Calculated properties

- Ni₂In (space group Cmcm), uniaxial strain ε = +3% along [100]: MS2 DOS within ~0.2 eV of EF 0.763 states/eV per atom